We ran SevenNet-l3i5 (machine-learned potential) on Bi at a substitutional site in diamond cubic Si (1 of 32 replaced) and found that its energy of substitution is 1.8 eV.

We ran PBEsol+D3(BJ) on Ge substituting for Ga (site 1 of 3) in InGa3O6 (R3) (1 in 12) (remark: doubtful: it includes the strain energy of another functional's geometry) and found that its energy of substitution is 2.0 eV.